DFT results

Formula, Space group, Method, Result, experiment
FeCo3Ni2, P-62m, DFT-r2SCAN, volume 11 Å3/atom, -
Ca5YNi3O12, "C2, monoclinic", DFT-r2SCAN, magnetization M 0.0 μB/atom, -
V2O3, Fddd, DFT-r2SCAN, largest site-resolved magnetic moment 1.40 μ_B; μ_0M_s 0.00 T; ferromagnetic stabilization energy relative to the lowest competing magnetic order -76 meV per magnetic atom, "V2O3 (monoclinic, C2/c): ordered moment 1.2 μB (for V, antiferromagnetic phase)"
Ti7V6N13, R-3, DFT-r2SCAN, G 192 GPa; Young's modulus E 469 GPa, -